Within DFT-PBEsol, BeCu₂SiS₄ (space group No. 39) is found to have a formation energy of -0.65 eV per atom.

Within DFT (LDA), MnRh2Cd4 (space group P4/mmm) (remark: doubtful: it includes the strain energy of another functional's geometry) is found to have a formation energy of 0.16 eV per atom.

Ni₃Ir₄ (space group No. 139) was studied in DFT-r2SCAN (remark: doubtful: it includes the strain energy of another functional's geometry), where its formation energy equals 0.06 eV per atom.

LiAgSO₄ (space group No. 82) was studied in vdW-DF, where its formation energy equals -1.32 eV per atom.

Within AM05, Ti₃Mg₅ (space group No. 47) (remark: doubtful: it includes the strain energy of another functional's geometry) is found to have a formation energy of 0.19 eV per atom.

Within DFT-PBEsol, LaZn₂GeC (space group No. 63) is found to have a formation energy of -0.10 eV per atom.

MgGeS₂ (space group No. 123) was studied in WC (remark: doubtful: it includes the strain energy of another functional's geometry), where its formation energy equals -0.88 eV per atom.

CoPd3GeSi3 (space group Pm) was studied in DFT-r2SCAN, where its formation energy equals -0.44 eV per atom.

Within DFT-r2SCAN, ZnV₂O₆ (space group No. 5) (remark: doubtful: it includes the strain energy of another functional's geometry) is found to have a formation energy of -2.35 eV per atom.

Within MACE-MPA-0+D3(BJ) (machine-learned potential), SiO₂ (space group No. 141) (anatase polymorph as input) is found to have a formation energy of -2.82 eV per atom. Measurements on SiO2 (alpha, P3121) find a formation enthalpy of -910.94 kJ/mol, or -3.1471 eV/atom (298 K).

Within DFT-PBEsol, SrMnInP (space group P4/nmm) is found to have a formation energy of -0.56 eV per atom.

TaRu2Al2Ge (space group I4/mmm) was studied in MS0 (remark: doubtful: it includes the strain energy of another functional's geometry), where its formation energy equals -0.54 eV per atom.

SnTaMoS₆ (space group No. 156) was studied in MS-B86bl (remark: doubtful: it includes the strain energy of another functional's geometry), where its formation energy equals -0.48 eV per atom.

Within DFT-r2SCAN, Hf₂ZnNi₃Al₂ (space group No. 156) is found to have a formation energy of -0.59 eV per atom.

CuB₂SiO₆ (space group No. 148) was studied in GAM, where its formation energy equals -1.69 eV per atom.

Ti₂Co₃Al (space group No. 166) was studied in WC, where its formation energy equals -0.43 eV per atom.

Within r2SCAN+rVV10, VSn2S2Se4 (space group C2/m) is found to have a formation energy of -0.56 eV per atom.

CsBe₄Sb₃ (space group No. 123) was studied in DFT-HSE06 (remark: doubtful: it includes the strain energy of another functional's geometry), where its formation energy equals 0.01 eV per atom.

Mo₄TiSe₈Te₂ (space group No. 156) was studied in LAK (remark: doubtful: it includes the strain energy of another functional's geometry), where its formation energy equals -0.46 eV per atom.

FeRuO₄ (space group No. 44) was studied in DFT (LDA) (remark: doubtful: it includes the strain energy of another functional's geometry), where its formation energy equals -1.61 eV per atom.

Within mBEEF, Sc6Zn6SnPb2 (space group C2/m) (remark: doubtful: it includes the strain energy of another functional's geometry) is found to have a formation energy of -0.46 eV per atom.

Within rVV10, C₁₈H₄Cl₄N₄S₄ (space group No. 2) is found to have a formation energy of 0.00 eV per atom.

Within BEEF-vdW, Ga₆NP₄As (space group No. 156) is found to have a formation energy of -0.28 eV per atom.

Within DFT (LDA), C₁₀H₁₂N₂O₈S₂ (space group No. 2) (remark: doubtful: it includes the strain energy of another functional's geometry) is found to have a formation energy of -0.56 eV per atom.